DFT results

SiGe (F-43m) with C replacing 3.12% of the Ge atoms (7.3×10²⁰ cm⁻³), ordered alloy supercell, periodic charge-neutral doping, pristine r2SCAN lattice constants, SOC not included by HSE06 on r²SCAN geometries (remark: not checked against measurements) → band velocity relative to the undoped band's (corrected for the array's band folding, conduction band, at the level that one electron per dopant would reach) 0.96, spectral weight kept by the unfolded band (conduction band, at the level that one electron per dopant would reach) 82 %, share of the band on C (conduction band, at the level that one electron per dopant would reach) 2.3 %, share of the band on the replaced atom before doping (conduction band, at the level that one electron per dopant would reach) 1.7 %
step in which adsorbed MoO$_{2}$Br$_{2}$ and adsorbed Si react to give adsorbed MoO$_{2}$Br and adsorbed SiBr on Mo(321) by r²SCAN+rVV10//rev-vdW-DF2 (remark: this method puts whole depositions too far uphill) → reaction energy (each species adsorbed separately) 1.78 eV
amorphous In-Ga-Zn oxide (In:Ga:Zn = 10:1:1), O atom (bonded to 2 In and 1 Ga; 3.40 Å from the defect) at an O vacancy (charge +2; the missing O was bonded to 3 In; nearest metals In at 2.3 Å, In at 2.5 Å, In at 3.0 Å, In at 3.2 Å and In at 3.5 Å) by r2SCAN meta-GGA (remark: not checked against measurements; a learned potential made the glass; without the cell's charged background, about 0.2 eV higher per unit of positive charge; with the core hole its sign may differ) → initial-state O 1s binding-energy shift (relative to its element's mean in the defect-free film) 1.02 eV, initial-state O 1s binding-energy shift (relative to the same atom without the defect) 0.17 eV
La,Ga-codoped t-Hf$_{0.5}$Zr$_{0.5}$O$_{2}$ (P42/nmc) with 6.25% La and 6.25% Ga on the cation sublattice and 3.12% of O sites vacant for charge compensation, σ = 0, single SQS configuration, Hf$_{14}$Zr$_{14}$La$_{2}$Ga$_{2}$O$_{62}$ by GGA-PBEsol (remark: the same calculation in r2SCAN+rVV10 missed its lab check; the tetragonal cell is distorted, and is tetragonal only on average; the cell is held, and may deform if free) → mean static permittivity (at fixed strain) 33.4, lowest principal static permittivity (at fixed strain) 25.5, middle principal static permittivity (at fixed strain) 33.5, highest principal static permittivity (at fixed strain) 41.3
NiAl (nickel monoaluminide) (Pm$\bar{3}$m), surface step running in the [010] direction on the (100) facet with aluminum termination, unreconstructed single-layer step, vicinal (201) surface, terrace width 5.7 Å, second most stable edge termination in PBEsol at mid-range chemical potentials, lowest-coordinated atom Al (CN 6), 0.5 excess Al atoms per period relative to bulk and terraces by r²SCAN+rVV10 on rescaled PBEsol geometries (remark: such dipoles came out smaller than the few measured ones) → step dipole moment per period (positive if it lowers the work function) -0.231 D
monoclinic hafnium oxide, F$_{O}$-H$_{i}$ complex, most stable configuration of each charge state by HSE06 hybrid DFT (remark: the pair may not be bound; not checked against measurements) → change in formation energy at a hydrostatic volume change of -1.5% (charge +2, Fermi level at the valence band top) 5 meV, change in formation energy at a hydrostatic volume change of +1.5% (charge +2, Fermi level at the valence band top) -46 meV, change in formation energy at -2% biaxial strain in the (001) plane (charge +2, Fermi level at the valence band top) -10 meV, change in formation energy at +2% biaxial strain in the (001) plane (charge +2, Fermi level at the valence band top) -93 meV, change in formation energy at -1% strain under uniaxial stress along [100] (charge +2, Fermi level at the valence band top) -49 meV, change in formation energy at +1% strain under uniaxial stress along [100] (charge +2, Fermi level at the valence band top) 38 meV
a shorted capacitor of polar (Pca21) HfO2 (001) between RuAl(110) electrodes, 8 cation planes thick, CsCl-type RuAl strained to fit the film, abrupt single-domain model, polarization counted from cubic fluorite by PBEsol on r²SCAN+rVV10 geometries (remark: not checked against measurements) → out-of-plane electric field in the film (negative if it opposes the polarization) 2.4 MV/cm
splitting of chemisorbed WCl$_{3}$ into adsorbed WCl$_{2}$ and a chlorine adatom on Si-terminated WSi$_{2}$(112) with the tetragonal structure by rev-vdW-DF2 (remark: this method puts whole depositions too far uphill) → reaction energy (each species adsorbed separately) -0.40 eV
CH$_{2}$CCCCH$_{2}$ adsorbed on Ru/Si-terminated CsCl-type RuSi(110) by rev-vdW-DF2 (remark: this method missed its lab check on binding energies) → harmonic free energy of adsorption at 10 Pa (200 °C) -1.00 eV, harmonic free energy of adsorption at 10 Pa (300 °C) -0.69 eV, harmonic free energy of adsorption at 10 Pa (400 °C) -0.38 eV
amorphous InGaZnO4, O atom (bonded to 3 In and 1 Zn; 3.14 Å from the defect) at an O vacancy holding one H (charge +1; as H on metal; the missing O was bonded to 2 In and 1 Zn; nearest metals In at 2.0 Å, In at 2.2 Å, Zn at 2.6 Å, Ga at 3.4 Å and Ga at 3.6 Å) by r2SCAN meta-GGA (remark: not checked against measurements; a learned potential made the glass; includes a lasting rearrangement of the glass; without the cell's charged background, about 0.2 eV higher per unit of positive charge; with the core hole its sign may differ) → initial-state O 1s binding-energy shift (relative to its element's mean in the defect-free film) 0.53 eV, initial-state O 1s binding-energy shift (relative to the same atom without the defect) 0.13 eV
Si0.5Ge0.5(100)-(2×1), with one F on each dimer atom, etch step (*Ge)2GeF2 + HF(g) → (*Ge)GeF3 + *GeH (HF breaking the Ge-Ge back bond; once the site has reacted with 1 F2), 1.22 nm² cell by r²SCAN+rVV10 (remark: one random arrangement of the alloy) → length of the new Ge-F bond in the product 1.75 Å, length of the new Ge-H bond in the product 1.53 Å
reaction H2* → 2 H* on Ru(0001) precovered with 2.0 tmm per nm², 1.02 nm² cell, tmm: trimethylenemethane by harmonic transition-state theory on RPBE//rev-vdW-DF2 → log10 of the backward rate constant in s⁻¹ (300 °C, per site at unit coverages) 7.6, log10 of the reaction probability per collision from the gas (300 °C, if the layer doesn't block it) -0.1